First-principles data

Q: What does r2SCAN meta-GGA give for AgCuAl3 intermetallic (P3m1, No. 156)?
A: The resistivity times mean free path, ρλ (in the basal plane) is 13.72 10⁻¹⁶ Ω m², the resistivity times mean free path, ρλ (along c) is 15.04 10⁻¹⁶ Ω m², the Poisson's ratio (Hill average) is 0.331, the longitudinal speed of sound in a polycrystal is 5.489 km/s, the transverse speed of sound in a polycrystal is 2.761 km/s and the elastic Debye temperature is 365.3 K.

Task: estimate the r2SCAN meta-GGA result for cubic perovskite cesium calcium bromide.
Answer: volume 37.3 Å³ per atom

Q: What does DFT (PBEsol) give for β-LiAl (Fd-3m) (+1% biaxial strain in the (001) plane)?
A: The density of states within about 0.2 eV of the Fermi level is 0.178 states/eV per atom, the mean Fermi velocity is 5.651 10⁵ m/s, the Drude plasma energy (mean over directions) is 3.039 eV, the Drude plasma energy (in the basal plane) is 3.191 eV, the Drude plasma energy (along c) is 2.711 eV and the resistivity times mean free path, ρλ (mean over directions) is 32.23 10⁻¹⁶ Ω m².

Q: What does LAK give for rock salt strontium sulfide (+0.5% axial strain in the [001] direction)?
A: The hole mass (harmonic mean over directions) is 0.607 m_e, the energy relative to the unstrained cell is 0.174 meV/atom and the uniaxial stress, positive in tension is 0.564 GPa.